Computed values

| crystal | space group | theory | largest shear thickness coupling k2 [%] | largest clamped film e31f [C/m²] | largest harvesting figure [GPa] |
|---|---|---|---|---|---|
| triclinic NbTiBiO6 | P1 | DFT-r2SCAN | 2.1 | 0.65 | 1.5 |
| monoclinic TiSrGe2O7 | C2 | DFT-r2SCAN | 4.0 | 1.07 | 7.0 |
| rhombohedral ZrCaO3 | R3c | DFT-r2SCAN | 9.5 | 1.05 | 5.2 |
| monoclinic HgAg4Si2S7 | Cc | DFT-r2SCAN | 17.5 | 0.90 | 6.9 |
| trigonal GaInTeSe | P3m1 | r²SCAN+rVV10 and r²SCAN | 2.9 | 0.50 | 2.3 |
| cubic SnIrV | F-43m | DFT-r2SCAN | 15.4 | 2.62 | 16.4 |
| hexagonal Bi3TeO9B | P63 | DFT-r2SCAN | 1.1 | 0.32 | 0.36 |
| orthorhombic IrPSe | Pca21 | DFT-r2SCAN | 0.1 | 0.25 | 0.41 |